Calculated properties

At the rev-vdW-DF2 level, CH3CH2CH2CH3 adsorbed on Co/Si-terminated CoSi2(110) (remark: this method missed its lab check on binding energies) shows a ΔG_ads (harmonic approximation, 200 °C, 10 Pa) of 0.68 eV, a ΔG_ads (harmonic approximation, 300 °C, 10 Pa) of 0.91 eV and a ΔG_ads (harmonic approximation, 400 °C, 10 Pa) of 1.13 eV.
At the rev-vdW-DF2 level, Al(dmap)Cl2 adsorbed on Al-terminated NiAl(100) (dmap: 1-dimethylamino-2-propoxide) (remark: this method missed its lab check on binding energies) shows a ΔG_ads (harmonic approximation, 200 °C, 10 Pa) of -1.17 eV, a ΔG_ads (harmonic approximation, 300 °C, 10 Pa) of -0.87 eV and a ΔG_ads (harmonic approximation, 400 °C, 10 Pa) of -0.58 eV.
According to optB88-vdW//rev-vdW-DF2, Al(CH3CH(CH2)CH3)F2 adsorbed on Al-terminated Ni2Al3(10-11) (remark: the same calculation in rev-vdW-DF2 missed its lab check on binding energies) has a ΔG_ads (harmonic approximation, 200 °C, 10 Pa) of -1.18 eV, a ΔG_ads (harmonic approximation, 300 °C, 10 Pa) of -0.89 eV and a ΔG_ads (harmonic approximation, 400 °C, 10 Pa) of -0.61 eV.
According to rev-vdW-DF2, Al(C2H5)2I on the Al-terminated (110) surface of Al3Ta (remark: this method missed its lab check on binding energies; some starts fell apart, so it may be short-lived) has a ΔG_ads (harmonic approximation, 300 °C, 10 Pa) of -0.09 eV and a ΔG_ads (harmonic approximation, 400 °C, 10 Pa) of 0.19 eV.
At the r2SCAN+rVV10//rev-vdW-DF2 level, Zr(CH3O)(MeCp)2(CH3) adsorbed on Al-terminated D023-ZrAl3(110) (remark: the same calculation in rev-vdW-DF2 missed its lab check on binding energies) shows a ΔG_ads (harmonic approximation, 200 °C, 10 Pa) of 0.19 eV, a ΔG_ads (harmonic approximation, 300 °C, 10 Pa) of 0.52 eV and a ΔG_ads (harmonic approximation, 400 °C, 10 Pa) of 0.84 eV.
At the optB88-vdW//rev-vdW-DF2 level, CH3CHCH2 adsorbed on Sc/Si-terminated ScSi(010) (axes c < a < b) (remark: the same calculation in rev-vdW-DF2 missed its lab check on binding energies) shows a ΔG_ads (harmonic approximation, 200 °C, 10 Pa) of 0.36 eV, a ΔG_ads (harmonic approximation, 300 °C, 10 Pa) of 0.62 eV and a ΔG_ads (harmonic approximation, 400 °C, 10 Pa) of 0.88 eV.
At the optB88-vdW//rev-vdW-DF2 level, CuCl adsorbate on Al/Cu-terminated θ-phase CuAl2(101) (remark: the same calculation in rev-vdW-DF2 missed its lab check on binding energies) shows a ΔG_ads (harmonic approximation, 200 °C, 10 Pa) of -2.25 eV, a ΔG_ads (harmonic approximation, 300 °C, 10 Pa) of -2.01 eV and a ΔG_ads (harmonic approximation, 400 °C, 10 Pa) of -1.78 eV.
According to RPBE//rev-vdW-DF2, Al(CH3)2Cl adsorbed on Al/Cu-terminated η2-CuAl(001) (axes b < c < a) (remark: the same calculation in rev-vdW-DF2 missed its lab check on binding energies) has a ΔG_ads (harmonic approximation, 200 °C, 10 Pa) of 0.62 eV, a ΔG_ads (harmonic approximation, 300 °C, 10 Pa) of 0.90 eV and a ΔG_ads (harmonic approximation, 400 °C, 10 Pa) of 1.18 eV.